- rhombohedral Mn3Fe3Co (R3m): PBEsol (remark: not the ground state) E_f 0.03 eV atom⁻¹
- monoclinic Sc3NO3 (P21/m): r2SCAN+D3(BJ)-ATM mh* (harmonic average over directions) 1.188 m₀
- (100)-oriented tetragonal LaRhPdSbAs surface (P4/nmm), d_slab = 8.9 Å: r2SCAN+SOC E_vac − EF 4.13 eV
- rhombohedral La2RuNi3 (R-3m), zirconium-on-lanthanum substitution, on 1 of 8 sublattice sites: HSE06 substitution energy -0.10 eV